Calculated properties

Compound & Space group & System & Theory & Remark & Relaxation volume (charge 0) [Å³] \\
\hline
diamond-cubic Ge & Fd$\bar{3}$m & interstitial As, in the energetically most favorable arrangement on its migration route & HSE06 & a rival form or path lies close; the same calculation in r2SCAN missed its lab check & 28.1 \\